DFT results

formula, symmetry, method, net spin moment (with spin-orbit coupling) [μB per formula unit]
B2Co4Ta, Cmmm, DFT (r2SCAN), 5.38
AcCs2O12Pu3, C2/m, r2SCAN+U, 4.74
MgTa3Fe8, P3m1, DFT (r2SCAN), 15.32
Au3Zn5Zr2, Cmc21, DFT (r2SCAN), 0.37
TaFe4B2, Cmmm, DFT (r2SCAN), 9.34
BiTaTi4, P-1, DFT (r2SCAN), 1.96
O30Ti7W6, P1, r2SCAN+U, 0.49
IrNiY6, Pmc21, DFT (r2SCAN), 0.69